Computed values

Task: estimate the PET-OMat-S (machine-learned potential) result for V5Ni (P2/m) (+1% biaxial strain in the (001) plane).
Answer: volume 13.1 Å³/atom

Q: What does BEEF-vdW give for Si2CGe (Pmn2_1) (+2.4% uniaxial strain along [010])?
A: The volume is 15.2 Å³/atom.

Q: What does PBEsol give for Ru2TiHf (Fm-3m)?
A: The volume is 15.4 Å³/atom.

Task: estimate the r2SCAN result for Ba3SiO (Imma).
Answer: volume 30.8 Å³/atom